Computed values

Formula, Case, Theory, Remark, Result
clean InN(10-10) surface, "reaction N2H4(g) → N2H3* + H* (dissociative adsorption; N2H3 goes to the In atom and H to the N atom) at two bonded surface atoms (bare In and bare N), A = 1.61 nm² per surface cell", r2SCAN+rVV10, -, QTAIM (Bader) charge of the reacting In atom at the transition state 1.55 e; QTAIM (Bader) charge of the reacting H atom at the transition state 0.49 e
(101)-oriented alpha-cristobalite SiO2 with a silanol number of 4.9 OH/nm2 (all single silanols), "reaction O-InEt2* + H2O → O-InEt(OH)* + C2H6 (co-reactant's ligand exchange; following O-H* + InEt3 → O-InEt2* + C2H6; the grafted In is bonded to one O and one OH of the surface), in-plane supercell area of 1.63 nm²", r2SCAN+rVV10, charges from the smooth valence density, "Bader charge QB (reacting In, TS) 1.55 e; Bader charge QB (reacting C, TS) -0.40 e"